Formula, Space group, System, Theory, Result
Cu3Sn, -, "(111)-oriented film, t ≈ 9 Å, outermost Sn atoms replaced with Pt", DFT (PBEsol), mean distance to the closest neighbouring atom 2.569 Å; thickness between the outermost atoms 6.331 Å; nearest-neighbor distance between a substituted site and the rest of the film 2.565 Å
monoclinic MgZn2(001) surface, "C2/c, no. 15", 4.8-Å-thick slab, r2SCAN meta-GGA, mean distance to the closest neighbouring atom 2.740 Å; distance between the top and bottom atomic planes of the slab 2.888 Å; minimum atomic pair distance r_min 2.718 Å
orthorhombic SnGeSSe(100) surface, "Pmmn, no. 59", 6.0-Å-thick slab, DFT (PBEsol), mean distance to the closest neighbouring atom 2.681 Å; distance between the top and bottom atomic planes of the slab 4.067 Å; minimum atomic pair distance r_min 2.614 Å
tetragonal La2PdGa10(101) surface, "I4/mmm, no. 139", 4.3-Å-thick slab, r2SCAN meta-GGA, mean distance to the closest neighbouring atom 2.620 Å; distance between the top and bottom atomic planes of the slab 3.475 Å; minimum atomic pair distance r_min 2.476 Å
tetragonal HfCo2B2(100) surface, "I4/mmm, no. 139", 6.8-Å-thick slab, r2SCAN meta-GGA, mean distance to the closest neighbouring atom 2.065 Å; distance between the top and bottom atomic planes of the slab 5.172 Å; minimum atomic pair distance r_min 1.774 Å
orthorhombic AgInSe2(100) surface, -, 11.0-Å-thick slab, HSE06 hybrid DFT, mean distance to the closest neighbouring atom 2.558 Å; distance between the top and bottom atomic planes of the slab 9.340 Å; minimum atomic pair distance r_min 2.509 Å
ScZrZn2, Fm-3m, "(110) surface, 7.0 Å film", r2SCAN meta-GGA, mean distance to the closest neighbouring atom 2.838 Å; distance between the top and bottom atomic planes of the slab 4.942 Å; minimum atomic pair distance r_min 2.817 Å
CaMgO2, -, "(010)-oriented film, t ≈ 9 Å, outermost Mg atoms replaced with Cu", DFT (PBEsol), mean distance to the closest neighbouring atom 2.157 Å; thickness between the outermost atoms 6.981 Å; nearest-neighbor distance between a substituted site and the rest of the film 2.101 Å